First-principles data

## TaTi3C4 (No. 221), Ge substituting for C (next to 2 Ta and 4 Ti), 1 in 16
DFT (r2SCAN) results
density of states within about 0.4 eV of the Fermi level: 0.259 states/eV per atom

## Ag7Cu2 (C2/m), neutral Ag vacancy (site 3 of 4), 36-atom cell, Cu-rich
hybrid DFT (HSE06) results
remark: doubtful: it includes the strain energy of another functional's geometry
formation energy: 0.9 eV

## Cs2HgF4 (No. 139), (001) surface, 14.2 Å film
hybrid DFT (HSE06) results
calculated smallest direct gap: 5.263 eV

## SrAu3Si2 (No. 12)
r2SCAN+D3(BJ)-ATM+SOC results
calculated band gap: 0.0 eV

## HfRhPtIn, (100) slab, about 8 Å thick, with Ga for the outermost In
hybrid DFT (HSE06) results
density of states within about 0.2 eV of the Fermi level: 0.399 states/eV per atom

## Cu2CdSiS4 (Pmn21), Sb substituting for Cd, 1 in 4
PBEsol+D3 results
net spin moment of the cell: 1 μB
largest spin moment on one atom: 0.455 μB

## GeSiO4 (No. 113), (001) surface, 5.6 Å film
revTPSS results
remark: doubtful: it includes the strain energy of another functional's geometry
surface energy: 1.2 J/m2

## LaPtPdIn (P-6m2), Au substituting for Pt, 1 in 8
HISS results
density of states within about 0.4 eV of the Fermi level: 0.387 states/eV per atom

## Ag2CdZn3Ga2S8 (P1), Ge substituting for Ga (site 2 of 2), 1 in 4
DFT (r2SCAN) results
substitution energy: 2.3 eV

## NiCu2Zn3 (No. 164), (10-10) surface, 7.1 Å film
DFT (r2SCAN) results
surface energy: 1.5 J/m2

## WMo4S8Se2 (No. 8), Fe substituting for Mo (site 3 of 4), 1 in 12
r2SCAN+rVV10 results
net spin moment of the cell: 2 μB
largest spin moment on one atom: 2.006 μB

## Rb2NaLaF6 (No. 87), (100) surface, 9.5 Å film
DFT (r2SCAN) results
ionization potential: 6.7 eV

## Ba2Sr2HfTiS8 (No. 38)
MACE-MPA-0 (machine-learned potential) results
volume: 26 Å³/atom

## CrB-type YGe (No. 63), (110) surface, 3.9 Å film
DFT (PBEsol) results
surface energy: 1.7 J/m2

## NbPtS4 (P2/m)
rVV10 results
density of states within about 0.4 eV of the Fermi level: 0.523 states/eV per atom

## Ti5Co3 (No. 193), neutral Ti monovacancy (8-fold site), 32-atom cell
hybrid DFT (HSE06) results
density of states within about 0.4 eV of the Fermi level: 0.738 states/eV per atom